Relaxed structures from a DFT study of the gas-phase insertion MoCp2Cl2 + SiF2 → Mo(SiClF2)Cp2Cl

They can include metastable forms and fragments. Learned potentials proposed many of the starting structures.

A free molecule (10 C, 2 Cl, 2 F, 10 H, 1 Mo and 1 Si atoms, singlet), relaxed in ωB97X-D3(BJ):
26
pbc="F F F"
Mo 0.184 -0.162 -0.227
C -0.831 -2.26 -0.363
H -1.153 -2.657 -1.322
C 0.468 -2.387 0.191
H 1.287 -2.977 -0.215
C 0.458 -1.644 1.421
H 1.275 -1.599 2.136
C -0.827 -1.042 1.59
H -1.167 -0.436 2.428
C -1.628 -1.442 0.481
H -2.685 -1.226 0.346
C 0.841 1.602 1.033
H 0.339 1.883 1.956
C 1.93 0.689 0.883
H 2.434 0.168 1.693
C 2.302 0.628 -0.502
H 3.109 0.046 -0.942
C 1.453 1.54 -1.183
H 1.429 1.704 -2.257
C 0.561 2.14 -0.256
H -0.159 2.924 -0.477
Cl -0.074 -0.531 -2.636
F -3.055 0.056 -1.555
Si -1.888 0.957 -0.925
F -1.763 2.151 -1.989
Cl -2.838 1.876 0.691

The reactants' complex (10 C, 2 Cl, 2 F, 10 H, 1 Mo and 1 Si atoms, singlet), relaxed in ωB97X-D3(BJ):
26
pbc="F F F"
Mo 0.369 0.308 -0.289
C -1.446 -1.012 -0.626
H -1.7 -1.834 0.039
C -1.842 0.357 -0.516
H -2.503 0.754 0.249
C -1.279 1.097 -1.612
H -1.397 2.158 -1.824
C -0.605 0.15 -2.433
H -0.031 0.384 -3.325
C -0.7 -1.121 -1.834
H -0.221 -2.031 -2.188
C 1.839 1.151 1.184
H 2.891 1.137 0.91
C 0.9 2.186 0.851
H 1.12 3.106 0.315
C -0.355 1.763 1.341
H -1.284 2.322 1.248
C -0.201 0.49 1.989
H -0.987 -0.122 2.428
C 1.155 0.141 1.924
H 1.58 -0.792 2.284
Cl 1.877 -1.651 -0.396
Cl 2.064 1.176 -1.806
F -0.217 -3.807 -0.42
Si 0.936 -3.62 0.737
F 0.039 -2.691 1.769
